First-principles data

cubic AlNi₃ in Pm3̄m, Cᵢ center, most favorable position, C 6-fold coordinated by Ni; r2SCAN (remark: run without spin, though r2SCAN would give the crystal moments); shortest C-Ni distance 1.84 Å; distance of C from the nearest ideal Ni site 1.76 Å
C_i at the Σ5 (210)[001] STGB in NiAl (CsCl type), solute coverage of 2.73 nm⁻²; r2SCAN; shortest C-Ni distance 2.01 Å; shortest C-Al distance 2.14 Å; Bader charge of the C solute -1.78 e; expansion normal to the boundary, relative to the clean one 0.07 Å